Simulation summary

Q: What does r²SCAN+D3(BJ) give for Cd5OSe4 (I-4m2)?
A: The electron effective mass is 0.09 m0.